Computed values

Q: What does r²SCAN give for cubic Co-Cu-Al compound CoCuAl2 [Fm-3m]?
A: The spin polarization of the current (negative for minority spin) is 0.0 %, the minimum plasma energy ħω_p over all directions is 4.41 eV, the maximum directional plasma frequency ω_p,max is 4.41 eV, the average resistivity–mean free path product is 13.7 10⁻¹⁶ Ω m², the ρ × λ (best axis) is 13.7 10⁻¹⁶ Ω m² and the highest ρλ among the transport axes is 13.7 10⁻¹⁶ Ω m².

Q: What does r2SCAN+rVV10 give for tetragonal MoInSi2 (molybdenum indium silicide) [P4/mmm]?
A: The spin polarization of the current (negative for minority spin) is 0.0 %, the rms Fermi velocity is 6.18 10⁵ m/s, the minimum plasma energy ħω_p over all directions is 1.19 eV, the ρλ is 31.4 10⁻¹⁶ Ω m², the ρ × λ (best axis) is 22.4 10⁻¹⁶ Ω m² and the highest ρλ among the transport axes is 159.2 10⁻¹⁶ Ω m².

Task: estimate the r2SCAN+rVV10 result for orthorhombic Ca-Zn compound CaZn2 [Imma].
Answer: spin polarization of the current (negative for minority spin) 0.0 %, rms Fermi velocity 6.13 10⁵ m/s, minimum plasma energy ħω_p over all directions 4.20 eV, ρλ 15.2 10⁻¹⁶ Ω m², ρ × λ (best axis) 14.0 10⁻¹⁶ Ω m² and highest ρλ among the transport axes 16.8 10⁻¹⁶ Ω m²

Q: What does r²SCAN give for AlTi2C MAX phase?
A: The spin polarization of the current (negative for minority spin) is 0.0 %, the minimum plasma energy ħω_p over all directions is 2.23 eV, the maximum directional plasma frequency ω_p,max is 4.57 eV, the ρλ is 16.7 10⁻¹⁶ Ω m², the ρ × λ (best axis) is 12.4 10⁻¹⁶ Ω m² and the highest ρλ among the transport axes is 53.4 10⁻¹⁶ Ω m².

Task: estimate the r²SCAN result for orthorhombic TiPtSi (titanium platinum silicide) [Pnma].
Answer: spin polarization of the current (negative for minority spin) 0.0 %, minimum plasma energy ħω_p over all directions 0.92 eV, maximum directional plasma frequency ω_p,max 1.24 eV, ρλ 97.6 10⁻¹⁶ Ω m², ρ × λ (best axis) 78.6 10⁻¹⁶ Ω m² and highest ρλ among the transport axes 131.6 10⁻¹⁶ Ω m²

Task: estimate the r2SCAN+rVV10 result for monoclinic PdNb2Se6 (palladium niobium selenide) [C2/m].
Answer: spin polarization of the current (negative for minority spin) 0.0 %, rms Fermi velocity 4.05 10⁵ m/s, minimum plasma energy ħω_p over all directions 0.44 eV, ρλ 64.2 10⁻¹⁶ Ω m², ρ × λ (best axis) 26.8 10⁻¹⁶ Ω m² and highest ρλ among the transport axes 803.9 10⁻¹⁶ Ω m²

Q: What does r²SCAN give for YRuSi [Pnma]?
A: The spin polarization of the current (negative for minority spin) is 0.0 %, the minimum plasma energy ħω_p over all directions is 2.03 eV, the maximum directional plasma frequency ω_p,max is 3.70 eV, the ρλ is 16.8 10⁻¹⁶ Ω m², the ρ × λ (best axis) is 11.6 10⁻¹⁶ Ω m² and the highest ρλ among the transport axes is 30.4 10⁻¹⁶ Ω m².

Task: estimate the r²SCAN result for orthorhombic SrSiH [Cmcm].
Answer: spin polarization of the current (negative for minority spin) 0.0 %

Task: estimate the r²SCAN result for tetragonal BiW2O6 (bismuth tungsten oxide) [P4/mmm].
Answer: spin polarization of the current (negative for minority spin) 0.0 %, minimum plasma energy ħω_p over all directions 2.31 eV, maximum directional plasma frequency ω_p,max 5.12 eV, ρλ 14.7 10⁻¹⁶ Ω m², ρ × λ (best axis) 10.9 10⁻¹⁶ Ω m² and highest ρλ among the transport axes 47.0 10⁻¹⁶ Ω m²

Task: estimate the r²SCAN result for pyrite-type RhTe2.
Answer: spin polarization of the current (negative for minority spin) 0.0 %

Q: What does r²SCAN give for hexagonal BaPdP (barium palladium phosphide) [P-6m2]?
A: The spin polarization of the current (negative for minority spin) is 0.0 %, the minimum plasma energy ħω_p over all directions is 1.09 eV, the maximum directional plasma frequency ω_p,max is 5.43 eV, the ρλ is 17.9 10⁻¹⁶ Ω m², the ρ × λ (best axis) is 12.4 10⁻¹⁶ Ω m² and the highest ρλ among the transport axes is 147.5 10⁻¹⁶ Ω m².

Task: estimate the r²SCAN result for orthorhombic Sr2Pd3P3 (strontium palladium phosphide) [Immm].
Answer: spin polarization of the current (negative for minority spin) 0.0 %, minimum plasma energy ħω_p over all directions 1.85 eV, maximum directional plasma frequency ω_p,max 3.70 eV, ρλ 28.3 10⁻¹⁶ Ω m², ρ × λ (best axis) 21.0 10⁻¹⁶ Ω m² and highest ρλ among the transport axes 68.3 10⁻¹⁶ Ω m²

Q: What does r²SCAN give for orthorhombic Pt2Y2Ge3As [Immm]?
A: The spin polarization of the current (negative for minority spin) is 0.0 %, the minimum plasma energy ħω_p over all directions is 1.44 eV, the maximum directional plasma frequency ω_p,max is 4.36 eV, the ρλ is 36.6 10⁻¹⁶ Ω m², the ρ × λ (best axis) is 17.7 10⁻¹⁶ Ω m² and the highest ρλ among the transport axes is 133.1 10⁻¹⁶ Ω m².

Task: estimate the r2SCAN+rVV10 result for monoclinic K3Ni2P2 (potassium nickel phosphide) [C2/m].
Answer: spin polarization of the current (negative for minority spin) 0.0 %, rms Fermi velocity 3.55 10⁵ m/s, minimum plasma energy ħω_p over all directions 0.20 eV, ρλ 55.1 10⁻¹⁶ Ω m², ρ × λ (best axis) 18.9 10⁻¹⁶ Ω m² and largest intraband plasma frequency 3.36 eV

Task: estimate the r2SCAN+rVV10 result for Th3Pd4 [R-3].
Answer: spin polarization of the current (negative for minority spin) 0.0 %, rms Fermi velocity 2.89 10⁵ m/s, minimum plasma energy ħω_p over all directions 2.33 eV, ρλ 22.8 10⁻¹⁶ Ω m², ρ × λ (best axis) 17.4 10⁻¹⁶ Ω m² and highest ρλ among the transport axes 26.9 10⁻¹⁶ Ω m²

Q: What does r2SCAN+rVV10 give for orthorhombic Ca4Pd3H9 (calcium palladium hydride) [Immm]?
A: The spin polarization of the current (negative for minority spin) is 0.0 %, the rms Fermi velocity is 6.94 10⁵ m/s, the minimum plasma energy ħω_p over all directions is 2.78 eV, the ρλ is 20.6 10⁻¹⁶ Ω m², the ρ × λ (best axis) is 15.8 10⁻¹⁶ Ω m² and the highest ρλ among the transport axes is 43.3 10⁻¹⁶ Ω m².

Task: estimate the r2SCAN+rVV10 result for monoclinic NiPdAs4 (nickel palladium arsenide) [P21/c].
Answer: spin polarization of the current (negative for minority spin) 0.0 %, electron velocity at the Fermi level 4.01 10⁵ m/s, minimum plasma energy ħω_p over all directions 2.08 eV, ρλ 42.9 10⁻¹⁶ Ω m², ρ × λ (best axis) 40.4 10⁻¹⁶ Ω m² and highest ρλ among the transport axes 47.5 10⁻¹⁶ Ω m²

Task: estimate the PBEsol result for hexagonal MoNiP2 (molybdenum nickel phosphide) [P63/mmc].
Answer: spin polarization of the current (negative for minority spin) 0.0 % and plasma frequency anisotropy ω_p,max/ω_p,mid 1.0

Task: estimate the r²SCAN result for ZrNi4P2 [P42/mnm].
Answer: spin polarization of the current (negative for minority spin) 0.0 %, minimum plasma energy ħω_p over all directions 3.26 eV, maximum directional plasma frequency ω_p,max 3.49 eV, ρλ 12.0 10⁻¹⁶ Ω m², ρ × λ (best axis) 10.8 10⁻¹⁶ Ω m² and highest ρλ among the transport axes 12.7 10⁻¹⁶ Ω m²

Q: What does r²SCAN give for cubic KCuO3 (potassium copper oxide) [Pm-3m]?
A: The spin polarization of the current (negative for minority spin) is 7 %, the minimum plasma energy ħω_p over all directions is 4.39 eV, the maximum directional plasma frequency ω_p,max is 4.39 eV, the ρλ is 9.6 10⁻¹⁶ Ω m², the ρ × λ (best axis) is 9.6 10⁻¹⁶ Ω m² and the highest ρλ among the transport axes is 9.6 10⁻¹⁶ Ω m².

Task: estimate the r2SCAN+rVV10 result for monoclinic Sc4CI5 [C2/m].
Answer: spin polarization of the current (negative for minority spin) 0.0 %, rms Fermi velocity 2.17 10⁵ m/s, minimum plasma energy ħω_p over all directions 0.31 eV, ρλ 52.3 10⁻¹⁶ Ω m², ρ × λ (best axis) 23.0 10⁻¹⁶ Ω m² and highest ρλ among the transport axes 585.8 10⁻¹⁶ Ω m²

Q: What does r²SCAN give for cubic Mo-Re compound Mo3Re [Fm-3m]?
A: The spin polarization of the current (negative for minority spin) is 0.0 %.

Task: estimate the r²SCAN result for BaIrB [Cmce].
Answer: spin polarization of the current (negative for minority spin) 0.0 %, minimum plasma energy ħω_p over all directions 0.86 eV, maximum directional plasma frequency ω_p,max 2.30 eV, ρλ 50.3 10⁻¹⁶ Ω m², ρ × λ (best axis) 31.6 10⁻¹⁶ Ω m² and highest ρλ among the transport axes 164.0 10⁻¹⁶ Ω m²

Task: estimate the r2SCAN+rVV10 result for Lu2ZrSb2 [P4/nmm].
Answer: spin polarization of the current (negative for minority spin) 0.0 %, rms Fermi velocity 3.69 10⁵ m/s, minimum plasma energy ħω_p over all directions 0.52 eV, ρλ 30.3 10⁻¹⁶ Ω m², ρ × λ (best axis) 20.6 10⁻¹⁶ Ω m² and highest ρλ among the transport axes 635.5 10⁻¹⁶ Ω m²